Calculations on interstitial N$_2$ in a-InGaZnO with In:Ga:Zn = 1:4:1 (void-edge site that at charge 0 holds an end-on N$_2$ molecule, distal N not bonded to a metal, proximal N 2.48 Å from In, Fermi energy at the conduction band bottom, N$_2$ gas as reference) with HISS (remark: a learned potential made the glass; not checked against measurements; without dispersion; one site in one model) yield a formation energy in charge state 0 of 1.58 eV. Calculations on hydroxylated anatase TiO$_2$(001) with 4.7 × 10¹⁴ terminal OH cm⁻² and 6.2 × 10¹⁴ adsorbed HF cm⁻² (1.28 nm² supercell) with r2SCAN+rVV10 (remark: a rebuilt layer, which a real surface needn't reach; from a provisional projection) yield a mean ICOHP in the starting surface of the titanium–oxygen back bonds that remain intact, surface Ti subsequently bonded to 1 added F of -4.72 eV and an average Ti-O back-bond ICOHP after surface modification (unbroken bonds, surface Ti with 1 added F) of -4.42 eV. Calculations on the etch step (*Si)SiHCl2 + HF(g) + H2O(g) → *SiH + H2O(g) + SiHCl2F(g) (HF breaking the last Si-Si back bond, with H2O as the proton's relay) on Si(111), with one H on each top Si atom (1.15 nm² cell) with transition-state theory on RPBE//r2SCAN+rVV10 (remark: r2SCAN+rVV10 missed its lab check on barriers; a lower path may exist) yield a log10 of the forward rate constant (s⁻¹) at 25 °C, starting from the adsorbed reactant of -27.5 and a log10 of the forward rate constant (s⁻¹) at 250 °C, starting from the adsorbed reactant of -11.2. Calculations on an In atom (bonded to 6 O; 2.73 Å from the defect) at interstitial H (charge +1; as a hydroxyl; nearest metals Zn at 2.4 Å, In at 2.5 Å, In at 2.6 Å, In at 2.7 Å and In at 2.7 Å) in amorphous mixed oxide of indium, gallium and zinc in the atomic proportions 4:1:1 with LAK on r2SCAN geometries (remark: such values missed their lab check, which had only other elements; a learned potential made the glass) yield a ¹¹⁵In NMR quadrupolar coupling parameter C_Q of 127 MHz. With r²SCAN, we obtain for Ir$_\text{i}$ in monoclinic HfO$_2$ in P2$_1$/c (net spin moment: 1 μB for charge 0, 0 μB for charge -1, metastable defect configuration for charge -1) (remark: one charge is never the lowest (negative U)) a mass-weighted atomic displacement between the relaxed 0 and -1 charge states of 3.63 amu^½ Å and a largest single-atom relaxation between charge states 0 and -1 of 0.28 angstrom. Calculations on the reaction Ni(dmap)2* → Ni(dmap)* + dmap* on Si-terminated NiSi2(111) (dmap: 1-dimethylamino-2-propoxide) with optB88-vdW//rev-vdW-DF2 (remark: the same calculation in rev-vdW-DF2 missed its lab check) yield a reaction barrier measured from the adsorbed reactant of 0.61 eV and a transition-state energy referenced to the vapor-phase reactant of -1.08 eV. With r2SCAN ΔSCF on HSE06 geometries, we obtain for an O atom (bonded to 2 Si at 1.62 to 1.63 Å with an angle of 123°; 2.0 Å into the amorphous SiO2 from the interface) in a stack of SiO$_2$/Si(001) system with nitrogen incorporation (remark: atoms' shifts narrowly missed their lab check; one small model of the interface) an O 1s core-electron binding energy shift (ΔCEBE), with the a-SiO$_2$ interior average set to zero of -0.21 eV. With r2SCAN+rVV10, we obtain for one CO molecule in Si$_{44}$N$_{62}$H$_{26}$ model of a-SiN:H with 20% hydrogen content (at the bottleneck found in one amorphous cell, encircled by 9 Si and 9 N atoms, centered 1.87 Å from the closest unperturbed network atom, C and H making the closest contact at 1.84 Å) (remark: the glass is a bond-switching model; for the intact gas, which may also react with the glass) a distance covered in the barrier-crossing hop of 2.2 angstrom, a maximum net host-atom displacement Δr$_{max}$ for the jump of 1.5 angstrom, an energy barrier for that single jump from its higher-energy side at coarser settings of 0.07 eV and a barrier height of that single hop above the lower of its two minima, at coarser numerical settings of 0.45 eV.